Calculated properties

| Compound | Functional | log10(kf/s⁻¹) at 200 °C | log10(kf/s⁻¹) at 300 °C | log10(kf/s⁻¹) at 400 °C | log₁₀(k_−1/s⁻¹), reverse step, per site with θ = 1 for each reacting adsorbate, T = 300 °C | log10 of the reactive sticking coefficient at 300 °C |
|---|---|---|---|---|---|---|
| the reaction cyclo[C(CHCH3)CHCHCHCH]* → cyclo[C(CHCH2)CHCHCHCH]* + H* on Al/Co-terminated CoAl(110) | harmonic transition-state theory on RPBE//rev-vdW-DF2 | 7.8 | 8.5 | 9.1 | 5.8 | -3.4 |